V<sub>2</sub>PdO<sub>6</sub> in C2/m by r²SCAN → heat of formation -2.0 eV atom⁻¹